Computed values

Li3B2Cl9 (space group C2, monoclinic) by r²SCAN+rVV10 -> magnetic moment per atom 0.00 μ_B/atom
RbK2SmV2O8 (space group P-3m1, trigonal) by r²SCAN+rVV10 (remark: 4f moments left out) -> magnetic moment per atom 0.00 μ_B/atom
PbPtTe (space group P213, cubic) by r2SCAN -> magnetic moment per atom 0.00 μ_B/atom
bismuthyl fluoride (space group Cc, monoclinic) by HSE06 -> magnetic moment per atom 0.00 μ_B/atom
α-gadolinium(III) sulfide by HSE06 -> magnetic moment per atom 0.00 μ_B/atom
AuBe2N (space group I-42d, tetragonal) by r2SCAN -> magnetic moment per atom 0.00 μ_B/atom
BeTe (space group R3m) by r2SCAN -> magnetic moment per atom 0.00 μ_B/atom
FeSbO3 (space group Pcca, orthorhombic) by r²SCAN+rVV10 -> magnetic moment per atom 0.00 μ_B/atom
Ca2Ni3Ge2Si2 (space group Cmcm, orthorhombic) by r2SCAN -> magnetic moment per atom 0.00 μ_B/atom
Mn5Co8Al3 (space group R-3m, rhombohedral) by r2SCAN (remark: the magnetic order is undecided) -> magnetic moment per atom 0.26 μ_B/atom
Na2S2O6 (space group P21/c) by PBE -> magnetic moment per atom 0.00 μ_B/atom
Cs4SrSb2 (space group I-42d, tetragonal) by PBE -> magnetic moment per atom 0.00 μ_B/atom